| Formula | System | Functional | Remark | Result |
|---|---|---|---|---|
| α-cristobalite SiO2(101) with 4.9 Q³ silanols/nm² | surface O atom (bonded to Si, and to Mn of the adsorbate; 0.2 Å below the adsorbate-free surface's top heavy atom) beside the adsorbed product of the step O-H* + Mn(MeCp)(CO)3 → O-Mn(CO)3* + MeCpH, surface concentration Γ = 0.61 nm⁻² | r2SCAN+rVV10 | the product may have lower forms | O-Si bond distance 1.59 Å; d(O–Mn_ads) 1.82 Å |
| zinc blende SiGe | O–Ga defect pair (O_i–Ga_Si), ordered alloy, charge state -1, Cs symmetry | PBEsol at r2SCAN's lattice | - | bond length r(O–Si) at the defect centre (64-site cell, one-point Brillouin-zone sampling) 1.626 Å |